First-principles data

Within ωB97M-V/SMD//B3LYP-D4, the transition state in the aqueous cleavage of the Si-O bond of Si(CH3)(OH)2-OSiH3 (a cluster model of a low-k organosilicate) by water (helped by HF) (3 further explicit waters, etchant at 1 mol/L, direct path with no adduct; at this point: Si-O forms, Si-O breaks and 5 H transfers) is found to have a Si-O Wiberg bond order (bond to the leaving group) of 0.43, an intrinsic atomic orbital charge on the central Si of 1.77 e, an intrinsic atomic orbital charge on the leaving O of -0.95 e and a Si-O Wiberg bond order (forming bond) of 0.49.

Within scalar-relativistic MP2, the isolated neutral Ne–Au diatomic system (lowest-energy electronic solution found, vs. two non-interacting atoms) (remark: not checked against measurements) is found to have an interaction energy (0.7 Å apart) of 385.4 eV, an interaction energy (0.8 Å apart) of 234.8 eV, an interaction energy (0.9 Å apart) of 146.8 eV, an interaction energy (1 Å apart) of 92.99 eV, an interaction energy (1.1 Å apart) of 59.47 eV and an interaction energy (1.2 Å apart) of 37.55 eV.

Within r2SCAN-D4//ωB97X-D3(BJ), the gas-phase dissociative ionization e⁻ + Ru(cod)(CO) → Ru(cod) + CO⁺ + 2 e⁻ (cod: 1,5-cyclooctadiene) (remark: not checked against measurements) is found to have a thermochemical threshold energy at 0 K of 15.88 eV.

Within ωB97X-D3(BJ), gaseous BaS (name: barium monosulfide) is found to have a Hirshfeld charge on the Ba atom of 0.78 e and a Hirshfeld charge on the S atom of -0.78 e.

the gas-phase dissociative ionization e⁻ + i-C3F7OCH3 → i-C3F7 + OCH3⁺ (rearranged) + 2 e⁻ (parent molecule: heptafluoroisopropyl methyl ether) was studied in ωB97M-V//ωB97X-D3(BJ), where its thermochemical threshold energy at 0 K equals 11.07 eV.

Within transition-state theory on r2SCAN-D4//PBE0-D3(BJ), the gas-phase reaction HfCl3(NEtMe) → HfCl3(NHMe) + C2H4 (remark: not checked against measurements) is found to have a log10 of the high-pressure rate constant in s⁻¹ (200 °C) of -21.0, a log10 of the high-pressure rate constant in s⁻¹ (300 °C) of -15.0 and a log10 of the high-pressure rate constant in s⁻¹ (400 °C) of -10.7.

Within r2SCAN+rVV10//rev-vdW-DF2, Ru(0001) slab with adsorbed atomic F (remark: the same calculation in rev-vdW-DF2 missed its lab check on binding energies) is found to have a harmonic free energy of adsorption at 10 Pa (200 °C) of -3.23 eV, a harmonic free energy of adsorption at 10 Pa (300 °C) of -3.03 eV and a harmonic free energy of adsorption at 10 Pa (400 °C) of -2.82 eV.

Within r2SCAN + T-matrix and Boltzmann transport, Ge on Al's site in zinc-blende AlAs (F-43m) (charge +1, no free-carrier scattering, 1e20 defects/cm³) (remark: this method missed its lab check on dopants that give free carriers; the defect's scattering is probably a little low) is found to have a mean phonon-defect scattering rate (0.5 THz) of 0.0069 ns⁻¹, a mean phonon-defect scattering rate (1 THz) of 0.13 ns⁻¹, a mean phonon-defect scattering rate (1.5 THz) of 0.85 ns⁻¹, a mean phonon-defect scattering rate (2 THz) of 4.2 ns⁻¹, a mean phonon-defect scattering rate (3 THz) of 28 ns⁻¹ and a mean phonon-defect scattering rate (4 THz) of 17 ns⁻¹.

Within ωB97M-V//ωB97X-D3(BJ), gaseous ZrH2F (name: fluorodihydridozirconium) (remark: a ground state's spin is unsure) is found to have a Zr 4d share of the extra electron's orbital in the relaxed anion of 97 % and a root-mean-square radius of the extra electron's orbital in the relaxed anion of 1.5 Å.

gaseous [Sc(NEtMe)3]2 was studied in PBE0-D3(BJ), where its dipole moment equals 0.64 D, its HOMO energy equals -5.57 eV, its calculated HOMO-LUMO gap equals 5.02 eV, its zero-point energy equals 1732.0 kJ/mol, its standard entropy at 298 K equals 969 J/(mol K) and its harmonic wavenumber of the strongest infrared band equals 2942 cm-1.

Within DFT (PBEsol), polar orthorhombic (Pca21) Hf0.5Zr0.5O2 with Sc on 6.25% of the cation sites and compensating vacancies on 1.56% of the O sites ((111) film at +1% biaxial strain, one quasi-random Hf15Zr15Sc2O63 cell, single domain, axis 1 the long one and 3 along the polarization as counted from fluorite) (remark: not checked against measurements) is found to have an elastic constant C44 of 77 GPa, an elastic constant C55 of 73 GPa and an elastic constant C66 of 109 GPa.

Within r2SCAN+rVV10, the band of the N-C stretch of CH3 bonded to N (the 3rd highest in wavenumber of 3 such; 2 modes per cell) at the reacting site after the step N-H* + Hf(NEtMe)4 → N-Hf(NEtMe)3* + HNEtMe on β-Si3N4(0001) with 6.0 NH2/nm² and 6.0 NH/nm² (1.5 nm² per periodic cell) (remark: the product may have lower forms) is found to have a mean length of the stretching bonds of 1.457 Å, a Cartesian force constant between the bond's two atoms (along the bond) of 18.8 eV/Å² and a share of the named motion in the band of 27 %.